Within r2SCAN, Ga2AlN2As in Imm2 is found to have a lattice parameter along the a axis of 3.440 angstrom, a unit-cell edge length b of 3.474 angstrom, a cell parameter along the c axis of 14.40 angstrom, a volumetric mass density of 5.197 g/cc, an average nearest-neighbour interatomic distance of 2.045 angstrom and a minimum interatomic distance of 1.963 angstrom. Ti-site Ag in L12 TiPt3 in Pm-3m (sublattice concentration 1/8) was studied in r2SCAN, where its lattice parameter along the a axis equals 3.924 angstrom, its mean dopant-site bond length (CN = 12) equals 2.832 angstrom and its change in cell volume per atom equals 0.265 %.